Calculated properties

Q: What does DFT (r2SCAN) give for Ba2Ni2Zn in Immm?
A: The volume is 25.5 Å³ per atom.

Q: What does DFT (r2SCAN) give for CaFeAl9 in P63/mmc?
A: The volume is 17.5 Å³ per atom.

Q: What does DFT (r2SCAN) give for Rh₃Zn in No. 65?
A: The volume is 13.6 Å³ per atom.

Q: What does DFT (r2SCAN) give for Hf3Zr3AuSb2 in P-62m?
A: The volume is 21.9 Å³ per atom.

Task: estimate the r²SCAN+rVV10 result for Sr3RhP2 in Pnma.
Answer: volume 25.6 Å³ per atom

Task: estimate the r²SCAN+rVV10 result for SbF5 in I4/m.
Answer: volume 13.2 Å³ per atom

Q: What does DFT (r2SCAN) give for SrCaRhP in No. 38?
A: The volume is 24.2 Å³ per atom.

Q: What does r²SCAN+rVV10 give for KHgPS4 in P21/m?
A: The volume is 24.5 Å³ per atom.

Q: What does r²SCAN+rVV10 give for La2HBr3 in C2/m?
A: The volume is 28.4 Å³ per atom.

Q: What does r²SCAN+rVV10 give for DyH₂I in No. 166?
A: The volume is 17.5 Å³ per atom.

Task: estimate the DFT (r2SCAN) result for ZrNiP2 in Pnma.
Answer: volume 15.2 Å³ per atom

Task: estimate the DFT (r2SCAN) result for Sc₄Nb₂Ga₃N₃ in No. 15.
Answer: volume 15.1 Å³ per atom